DFT results

According to PBEsol, Ag at the Zn position in α-zinc chloride (1/10 substitution) has a net spin magnetic moment per cell of 1 μ_B and a maximum spin magnetic moment on a single atom of 0.344 μ_B.
At the LAK level, a neutral missing Sn atom in ordered Sn0.5Si0.25Ge0.25O2 in #71 (24 atoms/cell) (remark: doubtful) shows a net spin magnetic moment per cell of 4 μ_B and a maximum spin magnetic moment on a single atom of 0.606 μ_B.
At the LDA level, Cd at the Ga position (site 2 of 2) in InGa2Al3N6 in #156 (1/6 substitution) (remark: doubtful) shows a net spin magnetic moment per cell of 0.250 μ_B and a maximum spin magnetic moment on a single atom of 0.056 μ_B.
At the r²SCAN level, N substituting for O (next to 1 W) in WMoO6 in P4mm (16.7% N) shows a net spin magnetic moment per cell of 1 μ_B and a maximum spin magnetic moment on a single atom of 0.490 μ_B.
At the PBE level, a neutral Zn-on-Te antisite in ZnTe (zinc telluride) in #216 (32 atoms/cell) (remark: doubtful: the moment doesn't fit the electron count, so bands are partly filled on this k-mesh) shows a net spin magnetic moment per cell of 1.752 μ_B and a maximum spin magnetic moment on a single atom of 0.161 μ_B.
At the r2SCAN+D3(BJ)-ATM level, Ba at the La position in La2O3 (lanthanum oxide) in #12 (16.7% Ba-doped, under -4.5% (11-20) epitaxial strain) shows a net spin magnetic moment per cell of 1 μ_B and a maximum spin magnetic moment on a single atom of 0.580 μ_B.
At the PBE+D3(BJ) level, a neutral Ge vacancy in HfGeTe4 in Cmc21 (36-atom cell) (remark: doubtful: the moment doesn't fit the electron count, so bands are partly filled on this k-mesh) shows a net spin magnetic moment per cell of 0.515 μ_B and a maximum spin magnetic moment on a single atom of 0.092 μ_B.
According to PBEsol, a neutral F interstitial in LiAsF6 in R-3 (32-atom cell) has a net spin magnetic moment per cell of 1 μ_B and a maximum spin magnetic moment on a single atom of 0.704 μ_B.
At the LDA level, Ga at the Sn position in inverse spinel magnesium orthostannate in #74 (1/4 substitution) (remark: doubtful) shows a net spin magnetic moment per cell of 0.001 μ_B and a maximum spin magnetic moment on a single atom of 0.000 μ_B.
At the PBE+D3(BJ) level, a neutral H interstitial in Al2AsSb in P-4m2 (32-atom cell) shows a net spin magnetic moment per cell of 0.916 μ_B and a maximum spin magnetic moment on a single atom of 0.363 μ_B.
According to WC, Ge substituting for As (next to 1 Ga and 3 In) in InGaAs2 in P3m1 (1 in 18) (remark: doubtful) has a net spin magnetic moment per cell of 0.478 μ_B and a maximum spin magnetic moment on a single atom of 0.036 μ_B.
According to r2SCAN+D3(BJ), Pb at the Al position (next to 3 As and 1 P) in GaAl2P2As in #156 (1/8 substitution) (remark: doubtful: the moment doesn't fit the electron count, so bands are partly filled on this k-mesh) has a net spin magnetic moment per cell of 0.667 μ_B and a maximum spin magnetic moment on a single atom of 0.069 μ_B.